## Rb2LiAgBr2Cl2 (No. 25)
DFT-PBEsol results
theoretical electronic band gap: 2.2 eV

## Pd5GaP (No. 123)
r²SCAN+rVV10 results
volume per atom: 15 A^3/atom

## Ta2RuPt (Cmmm), +1.6% uniaxial strain along [001], other dimensions held
DFT (r2SCAN) results
avg. NN distance r_NN: 2.742 angstrom
shortest center-to-vertex distance in the Pt coordination polyhedron: 2.776 angstrom
distance from platinum to the furthest atom in its first coordination sphere: 2.946 angstrom

## AgZnSbSe2 (P21/m), on the lattice of AgHgSbSe2
WC results
remark: doubtful: the gap is so narrow that the bands may be crossed or inverted
theoretical smallest direct gap: 0.645 eV